First-principles data

RPBE predicts that a single In adatom on bare NiAl(110) (remark: the same calculation in r2SCAN+rVV10 missed its lab check on metal adatoms) has an E_b of the adatom relative to the free atom (negative = bound) of -2.196 eV. HSE06+D3(BJ)//r2SCAN+rVV10 gives a single Fe adatom on monolayer MoTe2 (remark: the same calculation in r2SCAN+rVV10 missed its lab check on metal adatoms) an E_b of the adatom relative to the free atom (negative = bound) of -0.944 eV. RPBE predicts that a single cobalt adatom on Al(111) whose surface layer is a quarter Pd (remark: the same calculation in r2SCAN+rVV10 missed its lab check on metal adatoms; the adatom is metastable, as it's lower once it enters or rearranges the surface; functionals disagree on its spin; the added element's arrangement is assumed) has an E_b of the adatom relative to the free atom (negative = bound) of -3.114 eV. rev-vdW-DF2 gives a single Ga adatom on monolayer WS2 (remark: the same calculation in r2SCAN+rVV10 missed its lab check on metal adatoms) an E_b of the adatom relative to the free atom (negative = bound) of -1.052 eV. DFT-PBEsol gives one adsorbed Ti atom on an Nb(100) substrate (remark: the same calculation in r2SCAN+rVV10 missed its lab check on metal adatoms; functionals disagree on its spin) an E_b of the adatom relative to the free atom (negative = bound) of -5.637 eV. rev-vdW-DF2 predicts that a single Ti adatom on bare TiN(111), ending in Ti (remark: the same calculation in r2SCAN+rVV10 missed its lab check on metal adatoms) has an E_b of the adatom relative to the free atom (negative = bound) of -4.652 eV. RPBE gives a single Au adatom on bare CoSi2(111), ending in a Si-Co-Si trilayer (remark: the same calculation in r2SCAN+rVV10 missed its lab check on metal adatoms) an E_b of the adatom relative to the free atom (negative = bound) of -2.914 eV. DFT-PBEsol gives Co/Mo(110) (single adatom, 1.5% biaxial tensile strain) (remark: the same calculation in r2SCAN+rVV10 missed its lab check on metal adatoms; functionals disagree on its spin) an E_b of the adatom relative to the free atom (negative = bound) of -5.244 eV. r2SCAN+rVV10 gives a single C adatom on clean ZrN(100) (remark: not checked against measurements; the program warned about an electronic state) an E_b of the adatom relative to the free atom (negative = bound) of -6.304 eV. r2SCAN+rVV10 gives a tungsten adatom on vanadium (110) (remark: this method missed its lab check on metal adatoms; the slab's magnetism may be an artefact) an E_b of the adatom relative to the free atom (negative = bound) of -6.139 eV. DFT-PBEsol gives a single Os adatom on monolayer 1T-PtSe2 (remark: the same calculation in r2SCAN+rVV10 missed its lab check on metal adatoms; the adatom is metastable, as it's lower once it enters or rearranges the surface; functionals disagree on its spin) an E_b of the adatom relative to the free atom (negative = bound) of -4.305 eV. DFT-PBEsol predicts that a single Co adatom on one layer of pseudomorphic Pd on Cu(111) (remark: the same calculation in r2SCAN+rVV10 missed its lab check on metal adatoms; the adatom is metastable, as it's lower once it enters or rearranges the surface; the adatom is partly embedded, or the surface buckles under it; the added element's arrangement is assumed) has an E_b of the adatom relative to the free atom (negative = bound) of -3.641 eV. r2SCAN+rVV10 predicts that a single Re atom adsorbed on the bare Ta-terminated θ-TaN(0001) surface (remark: this method missed its lab check on metal adatoms; the program warned about an electronic state; the slab's magnetism may be an artefact) has an E_b of the adatom relative to the free atom (negative = bound) of -6.946 eV. HSE06+D3(BJ)//r2SCAN+rVV10 predicts that a single Zn adatom on diamond(111), with one H on each top C atom (remark: the same calculation in r2SCAN+rVV10 missed its lab check on metal adatoms) has an E_b of the adatom relative to the free atom (negative = bound) of -0.229 eV. r2SCAN+rVV10 gives Al/Ti(0001) (single adatom, 1.5% biaxial tensile strain) (remark: this method missed its lab check on metal adatoms) an E_b of the adatom relative to the free atom (negative = bound) of -3.600 eV. RPBE gives a single Sn adatom on bare WC(0001), ending in W (remark: the same calculation in r2SCAN+rVV10 missed its lab check on metal adatoms) an E_b of the adatom relative to the free atom (negative = bound) of -3.413 eV.